Simulation summary

nickel tantalate (#65) | PBEsol+SOC (remark: not the ground state) | net magnetic moment μ 0.22 Bohr magnetons per atom
Pb3Zn3S2Se4 (#156) | optB88-vdW | E_form -0.58 eV atom⁻¹
PbTi2HfO6 (#225), at 8 GPa | PBEsol | calculated Eg 0.00 eV
ordered Cd0.2Hg0.4Zn0.4S (#160) | MACE-MPA-0+D3(BJ) (machine-learned potential) | E_form -0.53 eV atom⁻¹